DFT results

When sulfur substituting for arsenic (SAs) in tetragonal Ga4PAs2Sb in P-4m2 (1 in 8) is calculated with WC (remark: doubtful: it includes the strain energy of another functional's geometry), the substitution energy is 0.1 eV.
We ran hybrid DFT (HSE06) on rhombohedral Ni2PtSi4(11-20) in R-3m (3.7 Å film) (remark: doubtful) and found that its mean density of states in a window of roughly ±0.2 eV centred on EF is 0.424 states/eV per atom.
When orthorhombic AlRu3Sc2(010) in Cmmm (19.7 Å film) is calculated with optB88-vdW (remark: doubtful: it includes the strain energy of another functional's geometry), the γ_surf is 2.1 J m-2.
We ran HISS on a neutral platinum-on-lanthanum antisite (PtLa) (next to 2 Pt and 2 Ru) in triclinic Pt2Ru3La8 in P-1 (26-atom cell) and found that its mean density of states in a window of roughly ±0.4 eV centred on EF is 0.544 states/eV per atom.
When tetragonal Zn5NbHf4 in P4/mmm is calculated with MACE-MPA-0 (machine-learned potential) (remark: doubtful: the cell is unstable against strain in DFT), the K0 is 113 GPa.
When tetragonal AlY2MgN in P4/mmm is calculated with DFT (r2SCAN), the unit-cell parameter a is 4.798 Å and the c-axis length is 4.294 Å.
We ran DFT-PBEsol on tetragonal Rb2TeBr6(101) in I4/m (12.4 Å film) and found that its EA is 4.1 eV.
When Te substituting for Se (next to 1 Nb and 2 Zr) in a sheet of Zr2NbSe6 (1 in 18) is calculated with r²SCAN+D3(BJ)-ATM, the mean density of states in a window of roughly ±0.4 eV centred on EF is 0.426 states/eV per atom.
We ran PET-OMat-S (machine-learned potential) on monoclinic Ni2Ba2Si3Ge in Pm (remark: doubtful: the reference from which the result counts may be unsound) and found that its excess enthalpy over a mechanical mixture of Cmcm BaNiGe2 and Cmcm BaNiSi2 is -6.923 meV/atom.
We ran DFT (r2SCAN) on monoclinic Au3Ag2Pd5Mg2 in C2/m and found that its mean atomic volume is 16 Å³/atom.
We ran DFT-PBEsol on trigonal Sn2Ru3Sc in P-3m1 (remark: without LO-TO splitting) and found that its highest Γ-point phonon frequency is 257 1/cm.
When orthorhombic ZnHg2O3(100) in Cmc21 (10.5 Å film) is calculated with r²SCAN+D3(BJ), the γ_surf is 0.7 J m-2.